Calculations on PtPdSe4 [C2/m] with r2SCAN+D3(BJ)-ATM yield an atomic volume of 20.5 Å3/atom.
Calculations on Ca2YS3 [P-3m1] (uniaxial strain ∥ [0001]: +3%, transverse dimensions constant) with PET-OMat-S (machine-learned potential) yield a lowest zone-center optical phonon frequency (negative if imaginary) of 106.4 1/cm.
With MACE-MPA-0 (machine-learned potential), we obtain for Sc3Os3Ge2Si [P-62m] (remark: without LO-TO splitting) a highest optical phonon frequency at Γ of 395 1/cm.
Calculations on B2In2PAs3 [Cm] with DFT-LDA yield an average DOS within approximately ±0.4 eV of the Fermi level of 0.141 states/eV per atom.
With optB88-vdW, we obtain for Ta2Zr2GeSi [P4mm] an average DOS within approximately ±0.2 eV of the Fermi level of 0.676 states/eV per atom.
Calculations on Ga2AlN2P [P3m1] ((11-20) plane strained biaxially by -2%) with PET-OMAD-S (machine-learned potential) yield an atomic volume of 13.3 Å3/atom.
Calculations on Ag3Cl2At [Imm2] with HSE06 hybrid DFT (remark: doubtful: it includes the strain energy of another functional's geometry) yield an E_f of -0.58 eV atom⁻¹.
Calculations on BaSrAuP [F-43m] with HSE06 hybrid DFT yield a me* of 0.16 m_0.